{"formula": "CoFe14Ge", "sg": "Cmmm", "xc": "r2SCAN", "G [GPa]": 75, "modulus of elasticity in tension [GPa]": 196}
{"formula": "PbTiO4", "sg": "P4/n", "xc": "r2SCAN+rVV10", "G [GPa]": 24, "modulus of elasticity in tension [GPa]": 66}
{"formula": "Zr11Sc", "sg": "P6/mmm", "xc": "r2SCAN", "G [GPa]": 38, "modulus of elasticity in tension [GPa]": 101}
{"formula": "D0a Pt3Nb", "xc": "r2SCAN+rVV10", "G [GPa]": 96, "modulus of elasticity in tension [GPa]": 258}
{"formula": "bytízite (Cu3SbSe3)", "xc": "r2SCAN", "G [GPa]": 22, "modulus of elasticity in tension [GPa]": 58}
{"formula": "Sn4TiO10", "sg": "P42/mnm", "xc": "r2SCAN", "G [GPa]": 102, "modulus of elasticity in tension [GPa]": 264}
{"formula": "Tb3Pr2Si4", "sg": "Pnma", "xc": "r2SCAN", "G [GPa]": 44, "modulus of elasticity in tension [GPa]": 110}
{"formula": "inverse spinel NFO", "sg": "P4122", "experimental value": "NiFe2O4 (Fd-3m): Young's modulus = 180 GPa; NiFe2O4 (trevorite, Fd-3m): shear modulus = 71.3 GPa (ultrasonic)", "xc": "r2SCAN+U", "G [GPa]": 75, "modulus of elasticity in tension [GPa]": 201}
{"formula": "Ni3Si (trinickel silicide)", "sg": "Pm-3m", "experimental value": "Young's modulus = 139.3 GPa", "xc": "r2SCAN", "G [GPa]": 119, "modulus of elasticity in tension [GPa]": 307}
{"formula": "Th3P4-type La3Se4", "xc": "r2SCAN+rVV10", "G [GPa]": 27, "modulus of elasticity in tension [GPa]": 73}
{"formula": "GaAl4As5", "sg": "Imm2", "xc": "r2SCAN", "G [GPa]": 45, "modulus of elasticity in tension [GPa]": 113}
{"formula": "In36MnTe18Se17", "sg": "P3m1", "xc": "r2SCAN+rVV10", "G [GPa]": 16, "modulus of elasticity in tension [GPa]": 39}
{"formula": "Hf3MgN4", "sg": "Pm-3m", "xc": "r2SCAN", "G [GPa]": 191, "modulus of elasticity in tension [GPa]": 461}
{"formula": "Pd2Mg4La", "sg": "P42/mnm", "xc": "r2SCAN", "G [GPa]": 25, "modulus of elasticity in tension [GPa]": 66}
{"formula": "AgLaBaSe3", "sg": "Cmcm", "xc": "r2SCAN+rVV10", "G [GPa]": 20, "modulus of elasticity in tension [GPa]": 52}
{"formula": "La2Ni4CuGe3", "sg": "P-4m2", "xc": "r2SCAN", "G [GPa]": 38, "modulus of elasticity in tension [GPa]": 104}
{"formula": "Sc4AgIn3", "sg": "P4/mmm", "xc": "r2SCAN", "G [GPa]": 36, "modulus of elasticity in tension [GPa]": 93}
{"formula": "ternary skutterudite Rh2Ge3Se3", "sg": "R-3", "xc": "r2SCAN+rVV10", "G [GPa]": 69, "modulus of elasticity in tension [GPa]": 173}
{"formula": "ZnCu3La3", "sg": "Cmcm", "xc": "r2SCAN", "G [GPa]": 12, "modulus of elasticity in tension [GPa]": 33}
{"formula": "Os3Ge7", "sg": "Im-3m", "xc": "r2SCAN", "G [GPa]": 30, "modulus of elasticity in tension [GPa]": 85}
{"formula": "Ba4Ge2Te5Se3", "sg": "P1", "xc": "r2SCAN", "G [GPa]": 13, "modulus of elasticity in tension [GPa]": 32}
{"formula": "RbAg3Sb2", "sg": "C2/m", "xc": "r2SCAN", "G [GPa]": 13, "modulus of elasticity in tension [GPa]": 35}
{"formula": "orthorhombic SrPbO3", "sg": "Pnma", "xc": "r2SCAN", "G [GPa]": 57, "modulus of elasticity in tension [GPa]": 148}
{"formula": "SnZrO3", "sg": "R-3", "xc": "r2SCAN", "G [GPa]": 20, "modulus of elasticity in tension [GPa]": 48}
{"formula": "alpha-Pd3Mg", "xc": "r2SCAN", "G [GPa]": 43, "modulus of elasticity in tension [GPa]": 118}
{"formula": "Sr4Hf3TiO12", "sg": "P-1", "xc": "r2SCAN", "G [GPa]": 94, "modulus of elasticity in tension [GPa]": 238}
{"formula": "Ta3Mg5N8", "sg": "C2/m", "xc": "r2SCAN", "G [GPa]": 157, "modulus of elasticity in tension [GPa]": 377}
{"formula": "Mo4La3O16F", "sg": "P-1", "xc": "r2SCAN", "G [GPa]": 27, "modulus of elasticity in tension [GPa]": 70}
{"formula": "V4CaO9", "sg": "P4/n", "xc": "r2SCAN+U", "G [GPa]": 47, "modulus of elasticity in tension [GPa]": 113}
{"formula": "MgCdS2", "sg": "P-4m2", "xc": "r2SCAN", "G [GPa]": 19, "modulus of elasticity in tension [GPa]": 51}
{"formula": "SnIn31N32", "sg": "Pm-3m", "xc": "r2SCAN", "G [GPa]": 107, "modulus of elasticity in tension [GPa]": 270}
{"formula": "Te3SeO8", "sg": "P-1", "xc": "r2SCAN+rVV10", "G [GPa]": 21, "modulus of elasticity in tension [GPa]": 55}